Simulation summary

La4N3F3 (P2/m), -3% biaxial strain in the (001) plane by HSEsol => calculated smallest direct gap 1.902 eV